{"compound": "Ge1 In1 S3", "space_group": "P-31m, no. 162", "method": "r²SCAN", "modulus of elasticity in shear [GPa]": 14, "Young's modulus of elasticity [GPa]": 35}
{"compound": "CeCrN2", "space_group": "P21/c", "method": "r²SCAN", "modulus of elasticity in shear [GPa]": 110, "Young's modulus of elasticity [GPa]": 277}
{"compound": "LuFeO3", "space_group": "P63cm", "method": "r²SCAN", "modulus of elasticity in shear [GPa]": 78, "Young's modulus of elasticity [GPa]": 205}
{"compound": "LiHC2O2", "space_group": "P-1, no. 2", "method": "r2SCAN+rVV10", "modulus of elasticity in shear [GPa]": 20, "Young's modulus of elasticity [GPa]": 53}
{"compound": "Al2TeS2", "space_group": "I41md", "method": "r²SCAN", "modulus of elasticity in shear [GPa]": 23, "Young's modulus of elasticity [GPa]": 55}
{"compound": "CaN2", "space_group": "I4/mmm", "method": "r²SCAN", "modulus of elasticity in shear [GPa]": 33, "Young's modulus of elasticity [GPa]": 88}
{"compound": "C3 Nb2 Ti2", "space_group": "C2/m, no. 12", "method": "r²SCAN", "modulus of elasticity in shear [GPa]": 135, "Young's modulus of elasticity [GPa]": 336}
{"compound": "Pd5 Sr1", "space_group": "P6/mmm, no. 191", "method": "r²SCAN", "modulus of elasticity in shear [GPa]": 49, "Young's modulus of elasticity [GPa]": 130}
{"compound": "Ruddlesden–Popper Sr3Ti2O7", "method": "r2SCAN+rVV10", "modulus of elasticity in shear [GPa]": 95, "Young's modulus of elasticity [GPa]": 238}
{"compound": "Ge2 Mo1 Ti2", "space_group": "P4/mbm, no. 127", "method": "r²SCAN", "modulus of elasticity in shear [GPa]": 90, "Young's modulus of elasticity [GPa]": 230}
{"compound": "CrIrO4", "space_group": "Cmmm", "method": "r²SCAN", "modulus of elasticity in shear [GPa]": 114.6, "Young's modulus of elasticity [GPa]": 299}
{"compound": "Co1 Ga1 Sn1", "space_group": "Pnma, no. 62", "method": "r²SCAN", "modulus of elasticity in shear [GPa]": 53, "Young's modulus of elasticity [GPa]": 133}
{"compound": "Fe2 W1", "space_group": "I4/mmm, no. 139", "method": "r²SCAN", "modulus of elasticity in shear [GPa]": 100, "Young's modulus of elasticity [GPa]": 262}
{"compound": "Ba3FeSbO7", "space_group": "I4mm", "method": "r2SCAN+U", "modulus of elasticity in shear [GPa]": 56, "Young's modulus of elasticity [GPa]": 143}
{"compound": "Lu1 O4 Pa1", "space_group": "P4/mmm, no. 123", "method": "r²SCAN", "modulus of elasticity in shear [GPa]": 95, "Young's modulus of elasticity [GPa]": 249}
{"compound": "Ir1 O6 Sr2 Tl1", "space_group": "P-1, no. 2", "method": "r²SCAN", "modulus of elasticity in shear [GPa]": 33, "Young's modulus of elasticity [GPa]": 91}